DFT results

[r2SCAN+rVV10] F-43m CuI(100) on F-43m ZnTe(100), fit 2 (remark: not checked against measurements): VBM of CuI relative to ZnTe = 0.80 eV, CBM of CuI relative to ZnTe = 0.75 eV